Calculated properties

Formula  Symmetry  System  Functional  Isotropic surface stress f (tensile positive) [N/m]
LaNiGe2  Cmcm  (001) surface, ending in LaNiGe2 over LaNiGe2  r²SCAN  2.3
Al6CrTi (112) surface  P4/mmm, No. 123  Al6CrTi termination above Al6CrTi  r²SCAN  1.6
Co3Fe2Ge (10-10) surface  P-3m1, No. 164  half a plane of CoGe termination above FeCo  r²SCAN  3.1
GaLa2Ni4Sb3 (112) surface  P-4m2, No. 115  NiSb termination above La2Ni2GaSb  r²SCAN  0.1
luberoite (Pt5Se4)  -  (10-1) surface plane, Se termination above Pt, Se and Pt  r²SCAN  1.1
RuSbS  P21/c  (001) surface, ending in Sb over S  r²SCAN  0.4
BiIn6 (11-20) surface  R-3, No. 148  half a plane of Bi termination above In  r²SCAN  -0.1
K2NiF4-type MoO4Sr2 (001) surface  -  O termination above Sr  r²SCAN  1.6
Cu2Ge2Y (001) surface  I4/mmm, No. 139  half a plane of Y termination above Ge  r²SCAN  0.6
B2La3N4 (011) surface  Immm, No. 71  half a plane of La termination above N  r²SCAN  0.8
BaCoO7P2 (010) surface  P-1, No. 2  O termination above O and O  r²SCAN+U  1.0
Cs2GeSe3 (11-1) surface  C2/m, No. 12  Cs termination above Se  r²SCAN+rVV10  0.1
HoCuSi  P63/mmc  (10-12) surface, ending in CuSi over 2 Ho  r²SCAN  1.5
Y2Zn3Ge  Fmmm  (111) surface, ending in 2 Zn over 2 Y  r²SCAN  0.8
D1a Ni4W (101) surface  -  Ni termination above Ni and W  r²SCAN  2.4
BaRhGe3  I4mm  (100) surface, ending in BaRhGe3 over BaRhGe3  r²SCAN  1.3